r2SCAN-D4//ωB97X-D3(BJ) predicts that the gas-phase addition Ta((CH3)3CN)(N(CH3)2)3 + SiH2Cl2 → Ta(SiH2ClNC(CH3)3)(N(CH3)2)3Cl (remark: not checked against measurements) has an enthalpy of the singlet transition state for step 1 of 2 relative to the separated reactants at 298 K of -2.8 kJ mol⁻¹.
PW6B95-D3(BJ)//ωB97X-D3(BJ) predicts that the gas-phase proton-transfer reaction RhF$_6$ + HCOOH → Rh(HCOO)F$_5$ + HF (remark: the same calculation in ωB97M-V missed its lab check on activation energies) has an enthalpy of TS 1 of 3 at 298 K relative to the separated reactants, quartet surface of 86.3 kJ mol⁻¹.
PW6B95-D3(BJ)//ωB97X-D3(BJ) predicts that the gas-phase ligand exchange Co(acac)2 + BCl$_3$ → Co(acac)Cl + BCl$_2$OC(CH$_3$)(CHC(CH$_3$)(O)) (acac: acetylacetonate) (remark: not checked against measurements) has an enthalpy of TS 1 of 2 at 298 K relative to the separated reactants, quartet surface of -26.8 kJ mol⁻¹.
r2SCAN-D4//ωB97X-D3(BJ) gives the gas-phase ligand exchange Ir(CH3)3F3 + Al(CH3)3 → Ir(CH3)4F2 + Al(CH3)2F (remark: not checked against measurements; part of the path wasn't followed, so the barrier may be higher; strong spin-orbit coupling is left out) a transition-state enthalpy at 298 K (relative to the separated reactants, doublet path) of -79.3 kJ/mol.
r2SCAN-D4//ωB97X-D3(BJ) (ωB97X-V for some structures) gives the gas-phase silylation Ni(dmap)2 + SiH2Cl2 → Ni(SiHCl2)(dmap) + Hdmap (Hdmap: 1-dimethylamino-2-propanol, dmap: 1-dimethylamino-2-propoxide) (remark: not checked against measurements) a relative enthalpy of the triplet transition state for step 1 of 2 at 298 K (separated reactants = 0) of 48.7 kJ mol⁻¹.
ωB97M-V//ωB97X-D3(BJ) predicts that the gas-phase oxidative addition Rh(EtCp) + CH4 → RhH(EtCp)(CH3) (remark: this method missed its lab check on activation energies) has an enthalpy of the singlet transition state for step 2 of 2 relative to the separated reactants at 298 K of 5.5 kJ mol⁻¹.
PW6B95-D3(BJ)//ωB97X-D3(BJ) predicts that the homogeneous gas reaction in which WBr5 and TiCl4 swap ligands to yield WBr4Cl and TiBrCl3 (remark: not checked against measurements; strong spin-orbit coupling is left out) has an enthalpy of TS 2 of 2 at 298 K relative to the separated reactants, doublet surface of -28.2 kJ mol⁻¹.
PBE0-D3(BJ)//ωB97X-D3(BJ) gives the gas-phase abstraction reaction of HfI$_4$ with GeH$_3$ to give HfI$_3$ and GeH$_3$I (remark: the same calculation in ωB97M-V missed its lab check on activation energies; the saddle lies below the separated products; part of the path wasn't followed, so the barrier may be higher; strong spin-orbit coupling is left out) a transition-state enthalpy at 298 K (relative to the separated reactants, doublet path) of 37.7 kJ/mol.
ωB97M-V//ωB97X-D3(BJ) (ωB97X-V for some structures) predicts that the gas-phase insertion WF6 + GeH2 → W(GeH2F)F5 (remark: this method missed its lab check on activation energies) has an enthalpy of the singlet transition state for step 2 of 2 relative to the separated reactants at 298 K of -49.4 kJ mol⁻¹.
PBE0-D3(BJ)//ωB97X-D3(BJ) gives the gas-phase exchange SiH$_2$(OCH$_3$)$_2$ + SiH$_4$ = 2 SiH$_3$OCH$_3$ (remark: not checked against measurements; part of the path wasn't followed, so the barrier may be higher) an enthalpy barrier at 298 K for the singlet channel relative to the free reactants of 92.5 kJ mol⁻¹.
PW6B95-D3(BJ)//ωB97X-D3(BJ) predicts that the gas-phase oxygen transfer RhH(PF3)3 + N2O → RhH(O)(PF3)3 + N2 (remark: the same calculation in ωB97M-V missed its lab check on activation energies; a far lower saddle may exist) has a relative enthalpy of the triplet transition state for step 1 of 2 at 298 K (separated reactants = 0) of 201.4 kJ mol⁻¹.
ωB97M-V//ωB97X-D3(BJ) (ωB97X-V for some structures) gives the homogeneous gas reaction in which RuCl4 and Al(C2H5)3 swap ligands to yield Ru(C2H5)Cl3 and Al(C2H5)2Cl (remark: not checked against measurements; a ground state's spin is unsure; part of the path wasn't followed, so the barrier may be higher) an enthalpy barrier at 298 K for the singlet channel relative to the free reactants of -36.1 kJ mol⁻¹.
r2SCAN-D4//ωB97X-D3(BJ) gives the gas-phase ligand exchange Pt(CH3)2(cod) + Al(CH3)2Cl → Pt(CH3)(cod)Cl + Al(CH3)3 (cod: 1,5-cyclooctadiene) (remark: not checked against measurements; the saddle lies below the separated products; part of the path wasn't followed, so the barrier may be higher) an enthalpy barrier at 298 K for the singlet channel relative to the free reactants of 1.7 kJ mol⁻¹.
PBE0-D3(BJ)//ωB97X-D3(BJ) gives the gas-phase reaction Ru(cyclo[CHCHCHCHN])(EtCp) + SiH(OSiH3)3 → RuH(cyclo[CHCHCHCHN]) + Si(OSiH3)3(cyclo[C(CH2CH3)CHCHCHCH]) (second reactant: a molecular model of a hydride; surface modeled: silica) (remark: not checked against measurements) an enthalpy of the singlet transition state for step 2 of 2 relative to the separated reactants at 298 K of 201.5 kJ mol⁻¹.
r2SCAN-D4//ωB97X-D3(BJ) predicts that the gas-phase addition step Nb((CH$_3$)$_3$CN)(N(CH$_3$)$_2$)3 + BH$_3$ → NbH(BH$_2$NC(CH$_3$)$_3$)(N(CH$_3$)$_2$)3 (remark: not checked against measurements; part of the path wasn't followed, so the barrier may be higher; a lower saddle may exist) has an enthalpy of the singlet transition state for step 2 of 2 relative to the separated reactants at 298 K of -98.1 kJ mol⁻¹.
PBE0-D3(BJ)//ωB97X-D3(BJ) gives the gas-phase proton-transfer reaction Rh(NH$_2$)$_2$Cl + NH$_3$ → Rh(NH$_2$)$_3$ + HCl (remark: the same calculation in ωB97M-V missed its lab check on activation energies; DFT didn't confirm the whole path; the saddle lies below the separated products; part of the path wasn't followed, so the barrier may be higher) an enthalpy barrier at 298 K for the singlet channel relative to the free reactants of 35.6 kJ mol⁻¹.